DFT results

Mn3AlAs3 (C2221)
functional: r2SCAN
formation energy per atom: -0.46 eV atom⁻¹

TiO4C (P21/c)
functional: r2SCAN+rVV10
theoretical density: 3.20 g cm⁻³
cohesive energy (E_coh): 6.35 eV atom⁻¹

barium indium nitride (Ba3InN3) (P4/nmm)
functional: r2SCAN
formation energy per atom: -0.57 eV atom⁻¹

Sr3ScInSb4 (P-4m2)
functional: r2SCAN
theoretical density: 5.18 g cm⁻³
ΔE vs. competing phases: 239 meV per atom
cohesive energy (E_coh): 3.29 eV atom⁻¹
total DOS at the Fermi energy: 0.70 per eV per atom

iron vanadium sulfide (Fe2VS4) (P-3m1), (0001) surface
functional: r2SCAN
surface energy per unit area: 0.04 J/m^2

barium calcium palladium oxide (BaCaPd2O5) (P21)
functional: r2SCAN
volume per atom: 14.3 Å^3/atom

titanium nickel germanide (TiNi5Ge) (P63/mmc)
functional: r2SCAN
net spin moment: 0.00 μB/atom

copper vanadium oxide (Cu2VO5) (Pnnm)
functional: HSE06
remark: the magnetic order is undecided
net spin moment: 0.00 μB/atom

TiCrIr2 intermetallic (I4/mmm), double counting: fixed, bands: r2scan, kelvin: 600
functional: r2SCAN+DMFT at 600 K with a fixed double counting, paramagnetic
charge gap of the paramagnetic DMFT solution: 0.0 eV

niobium chromium carbide (Nb2Cr4C3) (P-3m1), NM calculation
functional: r2SCAN
theoretical density: 7.22 g cm⁻³
cohesive energy (E_coh): 5.52 eV atom⁻¹
total DOS at the Fermi energy: 0.415 per eV per atom

ThNI (P4/nmm), gap: G0W0, wavelength: 589, thickness: 500
functional: G0W0 from r2SCAN
theoretical target G0W0 bandgap for the scissors-shifted spectrum: 4.19 eV

calcium nickel cobalt nitride (Ca2NiCoN2) (P42/mnm)
functional: r2SCAN
highest magnetic moment on any atom: 1.20 μ_B
saturation magnetisation μ_0M_s: 0.13 T
magnitude of the spin polarisation P at the Fermi energy: 99 %
lowest energy among non-FM spin configurations, referenced to FM: 18 meV per magnetic atom

iron silicide (Fe5Si) (P-3m1)
functional: r2SCAN
theoretical density: 7.42 g cm⁻³
ΔE vs. competing phases: 1 meV per atom
cohesive energy (E_coh): 4.82 eV atom⁻¹
total DOS at the Fermi energy: 0.64 per eV per atom

VAu3 intermetallic (P4/mmm)
functional: r2SCAN+rVV10
net spin moment: 0.00 μB/atom

calcium osmium oxide (CaOs2O6) (Pnma)
functional: r2SCAN
net spin moment: 0.00 μB/atom

Y2NiSnSe6 (P21/c)
functional: r2SCAN+rVV10
theoretical band gap E_g: 0.36 eV

nickel manganese oxide (Ni7Mn23O40) (P-1)
functional: r2SCAN+U
highest magnetic moment on any atom: 3.97 μ_B
lowest energy among non-FM spin configurations, referenced to FM: -28 meV per magnetic atom

potassium tantalum telluride (KTa20Te10) (I4/m)
functional: r2SCAN
volume per atom: 24.8 Å^3/atom

MgTi2Au intermetallic (Pmmm)
functional: r2SCAN
volume per atom: 17.2 Å^3/atom

BaZn2S3 (Pmmm)
functional: r2SCAN
volume per atom: 22.4 Å^3/atom

Mn17Co10SnSi8 (I4/mmm)
functional: r2SCAN
B_0: 152 GPa

IrLi2TeSe5 (P1)
functional: r2SCAN
theoretical band gap E_g: 0.00 eV

CaMgBO3F (Pnma)
functional: r2SCAN
formation energy per atom: -3.21 eV atom⁻¹

actinium thorium protactinium oxide (AcThPaO6) (Imm2)
functional: r2SCAN
theoretical density: 9.83 g cm⁻³
cohesive energy (E_coh): 7.65 eV atom⁻¹

LiB2O2N (I-4m2)
functional: r2SCAN
volume per atom: 6.7 Å^3/atom

aluminum molybdenum oxide (Al2MoO6) (P42/mnm)
functional: r2SCAN
formation energy per atom: -2.71 eV atom⁻¹

Li5Hg4PbSb3 (P-43m)
functional: r2SCAN+rVV10
volume per atom: 23.5 Å^3/atom

cobalt metaborate (C2/c)
functional: r2SCAN+U
highest magnetic moment on any atom: 2.62 μ_B
saturation magnetisation μ_0M_s: 0.00 T
lowest energy among non-FM spin configurations, referenced to FM: -6 meV per magnetic atom

Ag2BaTe2O8 (C2)
functional: r2SCAN
net spin moment: 0.00 μB/atom

MoTaLaNaO6 (P21)
functional: r2SCAN
formation energy per atom: -2.86 eV atom⁻¹

cobalt silicide (Co3Si) (Cmcm)
functional: r2SCAN
theoretical density: 8.11 g cm⁻³
ΔE vs. competing phases: 11 meV per atom
cohesive energy (E_coh): 4.94 eV atom⁻¹
total DOS at the Fermi energy: 0.47 per eV per atom

Co3RhIrPt intermetallic (R3)
functional: r2SCAN
theoretical density: 14.27 g cm⁻³
cohesive energy (E_coh): 5.43 eV atom⁻¹
total DOS at the Fermi energy: 0.759 per eV per atom